Calculated properties

We ran DD-PBE0 on HSE06 geometries on the silicon-tungsten pair (Si_Hf–W_Hf) in monoclinic hafnium oxide (charge -2, spin 1, about C1 symmetry) (remark: may be spin-contaminated) and found that its net spin magnetization summed over all Hf sites is 0.05 electrons, its net spin magnetization summed over all O sites is 0.29 electrons, its net spin magnetization summed over all Si sites is -0.59 electrons and its net spin magnetization summed over all W sites is 2.25 electrons.

We ran HSE06 on r2SCAN geometries on calcium oxide (space group Fm-3m, No. 225) (in shear on (111) along [11-2], other stresses relaxed) (remark: the same calculation in r2SCAN missed its lab check; in r2SCAN an instability sets in before the peak) and found that its estimated ideal shear strength (ISS) at the peak strain from r2SCAN is 21.2 GPa.

We ran r²SCAN on bulk AlP (F-43m) in which Be substitutes for 6.25% of the Al (N_Be = 1.5×10²¹ cm⁻³) (periodic array of neutral dopants, at the undoped r2SCAN lattice) (remark: not checked against measurements) and found that its spin–orbit coupling (SOC) contribution to the depth of EF below the valence band top for the pure host with rigid bands at the same hole density is 0.019 eV.

We ran binary-encounter-Bethe (BEB) theory on G0W0 levels//ωB97X-D3(BJ) on gaseous SiClBrI2 (name: bromochlorodiiodosilane) (remark: not checked against measurements) and found that its E(σ_max) for electron-impact ionization is 58 eV.

We ran HISS on near-interface Zn_Hf in an a-HfO2/a-In3GaZn2O8 stack (2.0 Å into the amorphous HfO2 from interface 1, at a site bonded to 8 O, Fermi level at the VBM of amorphous In3GaZn2O8, against hcp Zn and hcp Hf) (remark: one site in one model; includes a wider rearrangement of the stack; not converged with the cell's size; a hybrid's energy for a metal is a doubtful reference; not checked against measurements) and found that its formation energy for a defect charge of -1 is 11.46 eV and its formation energy for a defect charge of -2 is 13.29 eV.

When Ge(110):H (one H per top Ge atom) after 4.4 nm⁻² of the H is displaced by Br (1.36 nm² cell) is calculated with HSE06//r2SCAN+rVV10 (remark: r2SCAN+rVV10 missed its lab check on level shifts), the VBM of the upper half of the slab vs. vacuum is -5.66 eV and the lowest empty level of the top half of the slab, measured from vacuum is -4.23 eV.

When a surface Rh atom (bonded to H and 9 Rh; level with the adsorbate-free surface's top heavy atom; one of 2 alike) beside the adsorbed product of the step OMe* → H2C=O* + H* (earlier: OMe is adsorbed alone) on adsorbate-free Rh (111) facet (coverage 1.01 per nm²) is calculated with r2SCAN ΔSCF on r2SCAN+rVV10 geometries (remark: the product may have lower forms), the Rh 3d5/2 binding energy (referenced to the Fermi level, calibrated to one measured line) is 306.81 eV, the Rh 3d5/2 binding energy shift relative to the substrate peak is -0.41 eV, the initial-state Rh 3d5/2 chemical shift referenced to the substrate signal is -0.46 eV and the relaxation contribution to the Rh 3d5/2 chemical shift with respect to the substrate peak is 0.05 eV.

When one N2 molecule in HfAl2O5 in the amorphous state (at one cell's bottleneck, in a ring of 4 Al, 1 Hf and 5 O atoms, centred 1.92 Å from the nearest atom of the undisturbed glass, closest contact N to Hf 2.29 Å) is calculated with r2SCAN+rVV10 (remark: not checked against measurements; a learned potential made the glass; for the intact gas, which may also react with the glass; counted from a lower form of the glass), the diffusion barrier (highest point on the lowest-barrier path through the glass, relative to the lowest-energy site) is 2.46 eV.

When a surface O atom (bonded to 3 Al, and to C of the adsorbate; 0.2 Å above the adsorbate-free surface's top heavy atom) beside intact adsorbed acetic acid on clean α-Al2O3(1-102) (coverage 0.82 per nm²) is calculated with PBEsol ΔSCF on r2SCAN+rVV10 geometries (remark: at best metastable, as a reacted form is lower), the O 1s binding energy (referenced to the vacuum level of the adsorbate-free surface, calibrated to one measured line) is 537.41 eV and the O 1s binding energy shift relative to the substrate peak is 1.29 eV.

When F on O's site next to a vacancy of O in hexagonal La2O3 (space group P-3m1) (in its lowest form at each charge) is calculated with r²SCAN (remark: the supercell may bias an open shell's anisotropy; not checked against measurements), the lowest diagonal component of the elastic dipole tensor in its principal axes, for charge state -1 and a Fermi level at the valence band edge (positive if it swells the crystal) is 1.4 eV, the middle of the three eigenvalues of the elastic dipole P, charge state q = -1, Fermi level pinned at the VBM, P > 0 for expansion is 6.0 eV and the highest principal component of the elastic dipole tensor, P_max (charge state -1, Fermi level at the valence band maximum, positive for expansion of the host) is 8.4 eV.

We ran LDA on perovskite SrHfO3 with 4 Sn for Hf in 8 formula units (one quasi-random cell, stress-free, space group P-1, pseudocubic axes a ≤ b ≤ c) (remark: not checked against measurements) and found that its unit cell parameter a is 4.016 angstrom, its length of lattice vector b is 4.023 angstrom, its c-axis lattice constant is 4.025 angstrom, its volume per formula unit is 65.03 Å^3, its avg. ∠M–X–M (X = anion linking MX₆ octahedra) is 156.2 ° and its greatest deviation of any interaxial angle from 90° is 0.4 °.

We ran LAK with a full core hole on r2SCAN geometries on an O atom (neighbours In at 2.03 Å (which has 7 O), In at 2.07 Å (6 O), In at 2.07 Å (6 O)) in amorphous In-Ga-Zn oxide (In:Ga:Zn = 3:2:1) (defect-free, quenched sample 4, 1 eV broadening, energy scale calibrated to ZnO's measured peak) (remark: such values missed their lab check; a learned potential made the glass) and found that its X-ray absorption onset E_onset at the O K edge (0.25 Mb criterion) is 531.32 eV, its center of gravity of the O K-edge absorption from 528 to 548 eV is 538.44 eV, its O K-edge XANES peak energy (peak 1 of 3) is 532.9 eV, its hν at the 2nd of 3 O K-edge absorption maxima is 539.2 eV and its energy position of peak 3 of 3 in the O K-edge absorption spectrum is 544.5 eV.